DFT results

an O vacancy near the interface of SiO2 on Si(001) (5.9 Å into the amorphous SiO2 from interface 1, total charge 0, reaction: Si-Si + HF → Si-F + H-Si) was studied in RPBE + transition-state theory with a kT/h prefactor (remark: one path at one site in one model; not checked against measurements), where its log10 k$_{f}$ (k$_{f}$ in s⁻¹, ZPE-corrected) at 125 °C equals 7.0, its log10 k$_{f}$ (k$_{f}$ in s⁻¹, ZPE-corrected) at 400 °C equals 9.6, its log10 of the backward rate constant in s⁻¹, including ZPE correction, at 125 °C equals -15.3 and its log10 of the backward rate constant in s⁻¹, including ZPE correction, at 400 °C equals -3.6. an O-vacancy defect near the Hf$_{0.5}$Zr$_{0.5}$O$_{2}$(100) (orthorhombic)/SiO$_{2}$ (amorphous) interface (1.8 Å into the orthorhombic Hf0.5Zr0.5O2 from interface 1, total charge +1, reaction: H in the O vacancy → the vacancy + H on a nearby anion) was studied in r2SCAN + transition-state theory with a kT/h prefactor (remark: one path at one site in one model; not checked against measurements), where its log10 k$_{f}$ (k$_{f}$ in s⁻¹, ZPE-corrected) at 125 °C equals -25.8 and its log10 k$_{f}$ (k$_{f}$ in s⁻¹, ZPE-corrected) at 400 °C equals -9.7. missing O atom near the interface of amorphous Al$_{2}$O$_{3}$ with amorphous InGaZn$_{4}$O$_{7}$ (2.2 Å into the amorphous InGaZn4O7 from interface 1, total charge +1, reaction: H in the O vacancy → the vacancy + H on a nearby anion) was studied in HISS + transition-state theory with a kT/h prefactor (remark: one path at one site in one model; not checked against measurements), where its log10 k$_{f}$ (k$_{f}$ in s⁻¹, ZPE-corrected) at 125 °C equals -10.2, its log10 k$_{f}$ (k$_{f}$ in s⁻¹, ZPE-corrected) at 400 °C equals -0.5, its log10 of the backward rate constant in s⁻¹, including ZPE correction, at 125 °C equals -5.3 and its log10 of the backward rate constant in s⁻¹, including ZPE correction, at 400 °C equals 2.4. Within HISS + transition-state theory with a kT/h prefactor, an O vacancy near the interface of amorphous HfO2 on monolayer WS2 (2.1 Å into the amorphous HfO2 from interface 1, total charge +1, reaction: H in the O vacancy → the vacancy + H on a nearby anion) (remark: one path at one site in one model; not checked against measurements) is found to have a log10 k$_{f}$ (k$_{f}$ in s⁻¹, ZPE-corrected) at 125 °C of -21.1 and a log10 k$_{f}$ (k$_{f}$ in s⁻¹, ZPE-corrected) at 400 °C of -7.0.